{"formula": "amorphous SiO2 with 1.4 free OH per nm²", "case": "etch step (*O)3Si(OH) + HF(g) → (*O)3SiF + H2O(g) (HF replacing OH), at the Si that starts bonded to O at 1.62, O at 1.64, O at 1.64 and O at 1.66 Å, whose 1.62 Å bond breaks, 1.45 nm² cell", "xc": "r2SCAN+rVV10", "remark": "one patch of a glass that a learned potential made; one site of one small amorphous model; the surface is metastable, as it has a lower form", "computed gap of the thin slab with its surface states (before the step) [eV]": 5.79}
{"formula": "H-covered Si(111) with one adatom bound to each topmost Si", "case": "etch step (*Si)GeH3 + H2O(g) → *SiH + GeH3(OH)(g) (H2O breaking the last Ge-Si back bond), 1.15 nm² surface cell", "xc": "HSE06-D3(BJ)//r2SCAN+rVV10", "remark": "its k-points omit Γ, so the gap may be too wide", "computed gap of the thin slab with its surface states (before the step) [eV]": 1.85, "highest occupied level of the slab (before the step, relative to vacuum) [eV]": -5.29, "lowest unoccupied level of the slab (before the step, relative to vacuum) [eV]": -3.43, "computed gap of the thin slab with its surface states (at the transition state) [eV]": 1.85, "computed gap of the thin slab with its surface states (after the step, with any gaseous product gone) [eV]": 1.85, "highest occupied level of the slab (after the step, with any gaseous product gone, relative to vacuum) [eV]": -5.30}
{"formula": "β-Si3N4(0001) with NH2 and NH coverages of 6.0 and 6.0 nm⁻²", "case": "etch step (*N)2(*NH)ZrF + H2O(g) → (*N)2ZrF(OH)···*NH2 (H2O adding across the Zr-N back bond (to *NH); Zr in place of the reacting Si atom; the site also has a dative bond to *NH), 1.50 nm² surface cell", "xc": "HSE06-D3(BJ)//r2SCAN+rVV10", "computed gap of the thin slab with its surface states (before the step) [eV]": 4.34, "highest occupied level of the slab (before the step, relative to vacuum) [eV]": -5.15, "lowest unoccupied level of the slab (before the step, relative to vacuum) [eV]": -0.80, "computed gap of the thin slab with its surface states (at the transition state) [eV]": 4.40, "computed gap of the thin slab with its surface states (with the products adsorbed) [eV]": 4.40}